{"compound": "wurtzite cadmium selenide", "system": "-1% uniaxial strain along [0001]", "method": "PBEsol", "mean transverse strain [%]": 0.324}
{"compound": "hexagonal BiC2GaTi4", "space_group": "P-6m2, hexagonal", "system": "+1.5% uniaxial strain along [0001]", "method": "PBE", "mean transverse strain [%]": -0.231}
{"compound": "tetragonal AlAs4Ga2In", "space_group": "P-4m2, tetragonal", "system": "-1.5% uniaxial strain along [110]", "method": "PBEsol", "mean transverse strain [%]": 0.511}
{"compound": "tetragonal Au3Pd", "space_group": "I4/mmm, tetragonal", "system": "+0.75% uniaxial strain along [001]", "method": "r2SCAN", "mean transverse strain [%]": -0.357}
{"compound": "Co3NiCu", "space_group": "R3m", "system": "-1.6% uniaxial strain along [0001]", "method": "PBEsol", "remark": "doubtful", "mean transverse strain [%]": 0.356}
{"compound": "hexagonal Ba5Bi3", "space_group": "P63/mcm, hexagonal", "system": "+1% uniaxial strain along [1-100]", "method": "PBEsol", "mean transverse strain [%]": -0.294}
{"compound": "tetragonal C3NbSi2", "space_group": "I-4m2, tetragonal", "system": "-2% uniaxial strain along [001]", "method": "r2SCAN", "mean transverse strain [%]": 0.689}
{"compound": "LaPd2Ge2", "space_group": "I4/mmm", "system": "-3% uniaxial strain along [001]", "method": "r2SCAN", "mean transverse strain [%]": 1.222}
{"compound": "tetragonal AsLiMn", "space_group": "P4/nmm, tetragonal", "system": "-1% uniaxial strain along [110]", "method": "PBEsol", "mean transverse strain [%]": 0.166}
{"compound": "tetragonal ZrO2 (zirconium dioxide)", "space_group": "P42/nmc, tetragonal", "system": "-1% uniaxial strain along [110]", "method": "PBEsol", "mean transverse strain [%]": 0.218}
{"compound": "tetragonal HfN3NbTi", "space_group": "I4mm, tetragonal", "system": "+1% uniaxial strain along [110]", "method": "PBEsol", "mean transverse strain [%]": -0.173}
{"compound": "trigonal ordered ScTe0.5Se0.5", "space_group": "P3m1, trigonal", "system": "-2.25% uniaxial strain along [1-100]", "method": "PBE+D3(BJ)", "mean transverse strain [%]": 0.594}
{"compound": "tetragonal AsMgNa", "space_group": "P4/nmm, tetragonal", "system": "-1.5% uniaxial strain along [001]", "method": "PBE", "mean transverse strain [%]": 0.375}
{"compound": "rhombohedral ordered In0.5Al0.5Sb", "space_group": "R3m, rhombohedral", "system": "-3% uniaxial strain along [0001]", "method": "PBE", "mean transverse strain [%]": 0.693}
{"compound": "hexagonal AlHf", "space_group": "P-6m2, hexagonal", "system": "-2% uniaxial strain along [1-100]", "method": "PBEsol", "mean transverse strain [%]": 0.812}
{"compound": "rhombohedral ordered Mg0.6Zn0.4O", "space_group": "R-3m, rhombohedral", "system": "-1% uniaxial strain along [1-100]", "method": "PBEsol", "mean transverse strain [%]": 0.250}
{"compound": "tetragonal B2CdSbSc6", "space_group": "P4/mmm, tetragonal", "system": "+3.6% uniaxial strain along [001]", "method": "PBEsol", "mean transverse strain [%]": -0.481}
{"compound": "rhombohedral C2SiTi", "space_group": "R3m, rhombohedral", "system": "+1.6% uniaxial strain along [0001]", "method": "PBEsol", "mean transverse strain [%]": -0.335}
{"compound": "hexagonal CInV2", "space_group": "P63/mmc, hexagonal", "system": "+1.5% uniaxial strain along [1-100]", "method": "PBEsol", "mean transverse strain [%]": -0.343}
{"compound": "trigonal Hf2NbO6", "space_group": "P-3m1, trigonal", "system": "-2.4% uniaxial strain along [0001]", "method": "PBE", "mean transverse strain [%]": 0.963}
{"compound": "tetragonal CuInP4Sn2", "space_group": "I-4, tetragonal", "system": "+1.2% uniaxial strain along [001]", "method": "PBEsol", "mean transverse strain [%]": -0.423}
{"compound": "kesterite CZTSe", "space_group": "I-4, tetragonal", "system": "-1.5% uniaxial strain along [001]", "method": "PBE", "mean transverse strain [%]": 0.584}
{"compound": "trigonal AlCu2GaO4", "space_group": "P-3m1, trigonal", "system": "-0.5% uniaxial strain along [11-20]", "method": "PBEsol", "mean transverse strain [%]": 0.101}
{"compound": "trigonal CIn2NTi4", "space_group": "P-3m1, trigonal", "system": "-1.5% uniaxial strain along [11-20]", "method": "PBEsol", "mean transverse strain [%]": 0.330}